Cu2ZnCdGa2S6 (space group P1, #1), +2.4% biaxial strain in the (001) plane; LDA; orientationally averaged effective hole mass (harmonic average) 0.350 m0
In2GaTeSe2 (space group Cm); N12; orientationally averaged effective hole mass (harmonic average) 0.203 m0
GaBN2 (space group P3m1, #156); PBEsol; orientationally averaged effective hole mass (harmonic average) 0.710 m0; Voigt–Reuss–Hill shear modulus 138.4 GPa; Hill-averaged Young's modulus 349.6 GPa; C11 400.4 GPa; C12 163.2 GPa
anticotunnite Li2O, +0.75% uniaxial strain along [001]; mBJ (remark: doubtful); orientationally averaged effective hole mass (harmonic average) 1.918 m0
half-Heusler TiPtGe (space group F-43m), +2.4% biaxial strain in the (110) plane; WC; orientationally averaged effective hole mass (harmonic average) 0.620 m0; elastic strain energy 15.14 meV per atom; mean biaxial stress (tension positive) 5.915 GPa
Ba3Be3As2PH3 (space group R3); r²SCAN (remark: doubtful: two programs disagree under PBEsol); orientationally averaged effective hole mass (harmonic average) 1.287 m0
Cd3Zn4SSe6 (space group Cm, #8); r²SCAN; orientationally averaged effective hole mass (harmonic average) 0.296 m0
CdBe7S5Se3 (space group P3m1, #156); r²SCAN; orientationally averaged effective hole mass (harmonic average) 0.703 m0
PtN2O2 (space group R-3m); LDA; orientationally averaged effective hole mass (harmonic average) 3.816 m0
ZrTiGe2O8 (space group I-4), +2.4% biaxial strain in the (001) plane; TM; orientationally averaged effective hole mass (harmonic average) 0.985 m0
CaNiO2 (space group P4/mmm, #123); HSE06; orientationally averaged effective hole mass (harmonic average) 1.243 m0; maximum site-projected spin moment 1.726 μ_B
Bi2WO6 (space group C2/m, #12), -2% biaxial strain in the (100) plane; r²SCAN; orientationally averaged effective hole mass (harmonic average) 1.940 m0; elastic strain energy 9.999 meV per atom; mean biaxial stress (tension positive) -5.656 GPa
C14H12Cl6Si2 (space group P-1), +1.5% biaxial strain in the (001) plane, other dimensions held; r2SCAN+D3(BJ) (remark: doubtful); orientationally averaged effective hole mass (harmonic average) 4.766 m0
Cd3Be5Se4Te4 (space group R3m, #160); PBEsol (remark: doubtful: the gap is so narrow that the bands may be inverted); orientationally averaged effective hole mass (harmonic average) 0.333 m0
C10Br8 (space group P2_1/c, #14); rVV10; orientationally averaged effective hole mass (harmonic average) 1.541 m0; Voigt–Reuss–Hill shear modulus 4.62 GPa; Hill-averaged Young's modulus 12.51 GPa; Hill-averaged Poisson ratio 0.353
Ga2AlP3 (space group Cm, #8), -1% biaxial strain in the (010) plane; mBJ; orientationally averaged effective hole mass (harmonic average) 0.410 m0
Ba2HfSe4 (space group I4/mmm); r²SCAN; orientationally averaged effective hole mass (harmonic average) 0.766 m0
ScTaO4 (space group I4_1/a, #88), at 20 GPa; PBEsol (remark: doubtful); orientationally averaged effective hole mass (harmonic average) 1.248 m0
SbOBr (space group P4/nmm, #129), +4.5% biaxial strain in the (001) plane; r2SCAN+rVV10 (remark: doubtful); orientationally averaged effective hole mass (harmonic average) 0.860 m0
ScSeCl7 (space group P1, #1), on the lattice of AlSeCl7; rev-vdW-DF2 (remark: doubtful); orientationally averaged effective hole mass (harmonic average) 6.968 m0
SbTlF6 (space group R-3, #148); revTPSS (remark: doubtful); orientationally averaged effective hole mass (harmonic average) 8.252 m0
Li2CdSiS2Se2 (space group Cc); r²SCAN; orientationally averaged effective hole mass (harmonic average) 0.909 m0; median photon energy of the optical transitions 6.724 eV; total energy with respect to the Fmm2-ordered phase -1.418 meV per atom
NaAg2AlCl6 (space group R3, #146), +1.6% biaxial strain in the (10-10) plane; r²SCAN; orientationally averaged effective hole mass (harmonic average) 4.212 m0; elastic strain energy 1.189 meV per atom; mean biaxial stress (tension positive) 0.653 GPa
MgZn5S4Se2 (space group P3m1, #156), at 1 GPa; r2SCAN+D4; orientationally averaged effective hole mass (harmonic average) 0.461 m0
Li2CdGeSe2Te2 (space group Fmm2, #42); PBEsol (remark: doubtful); orientationally averaged effective hole mass (harmonic average) 0.681 m0
CO2 (space group Pnma), at 2 GPa; r2SCAN+D3(BJ); orientationally averaged effective hole mass (harmonic average) 3.231 m0
Lu2In2SeS5 (space group Cm, #8); r2SCAN+D3(BJ); orientationally averaged effective hole mass (harmonic average) 0.624 m0
BaSiH6 (space group Fm-3m, #225); MGGAC; orientationally averaged effective hole mass (harmonic average) 0.849 m0
Li2Si3O7 (space group Pbcm, #57); HSE06 (remark: doubtful); orientationally averaged effective hole mass (harmonic average) 4.340 m0
C22H10Cl4N2 (space group P-1, #2); r2SCAN+D3(BJ) (remark: doubtful); orientationally averaged effective hole mass (harmonic average) 2.904 m0
Ga2SeS (space group P2_1/m, #11); LDA; orientationally averaged effective hole mass (harmonic average) 0.272 m0
double perovskite Cs2AgAuCl6 (space group I4/mmm, #139); PBEsol; orientationally averaged effective hole mass (harmonic average) 0.324 m0